compound, space group, functional, result
monoclinic Pa4CuTl11F32, "Cm, No. 8", PBE0, electronic contribution to the dielectric constant 2.71; wavenumber of the lowest optical phonon at the Γ point 4 cm^-1; highest optical phonon frequency for q → 0 including the nonanalytic term 556 cm^-1
double perovskite TaGaCa2O6, -, hybrid DFT (HSE06), electronic contribution to the dielectric constant 3.96; wavenumber of the lowest optical phonon at the Γ point 98 cm^-1; highest optical phonon frequency for q → 0 including the nonanalytic term 838 cm^-1
Rb4Tl2PbHg8CdS16, F222, DFT (r2SCAN), electronic contribution to the dielectric constant 5.75
Ba3Sc2Te2O12, Pn-3m, DFT (r2SCAN), electronic contribution to the dielectric constant 4.04; wavenumber of the lowest optical phonon at the Γ point 95 cm^-1; highest optical phonon frequency for q → 0 including the nonanalytic term 766 cm^-1
monoclinic ZrTe2O6, "P21/c, No. 14", DFT (r2SCAN), electronic contribution to the dielectric constant 3.72; wavenumber of the lowest optical phonon at the Γ point -1 cm^-1; highest optical phonon frequency for q → 0 including the nonanalytic term 875 cm^-1
tetragonal TaScO4, "I41md, No. 109", DFT (r2SCAN), electronic contribution to the dielectric constant 4.78; wavenumber of the lowest optical phonon at the Γ point 99 cm^-1; highest optical phonon frequency for q → 0 including the nonanalytic term 846 cm^-1; mean polar phonon frequency 195 cm^-1
perovskite LuNdO3, -, DFT (r2SCAN), electronic contribution to the dielectric constant 4.29; wavenumber of the lowest optical phonon at the Γ point 66 cm^-1; highest optical phonon frequency for q → 0 including the nonanalytic term 632 cm^-1
pyrochlore Y2Hf2O7, Fd-3m, hybrid DFT (HSE06), electronic contribution to the dielectric constant 3.97; wavenumber of the lowest optical phonon at the Γ point 35 cm^-1; highest optical phonon frequency for q → 0 including the nonanalytic term 806 cm^-1